First-principles data

When the (11-20) surface of YInSnBr<sub>6</sub> [P312, trigonal] (7.4 Å thick) is calculated with DFT-LDA (remark: doubtful: it includes the strain energy of another functional's geometry), the surface energy σ is 0.3 J/m^2. When the (101) surface of V<sub>3</sub>Mo<sub>2</sub>Rh [P4/mmm, tetragonal] (8.6 Å thick) is calculated with HISS (remark: doubtful: it includes the strain energy of another functional's geometry), the surface energy σ is 3.1 J/m^2. We ran HSE03 on the (100) surface of LaBiO<sub>2</sub>Te [I4mm, tetragonal] (6.1 Å thick) (remark: doubtful: it includes the strain energy of another functional's geometry) and found that its surface energy σ is 0.9 J/m^2. When the (010) surface of PdSeI2 [P-1] (12.8 Å film) is calculated with r2SCAN meta-GGA (remark: doubtful: it includes the strain energy of another functional's geometry), the surface energy σ is 0.4 J/m^2.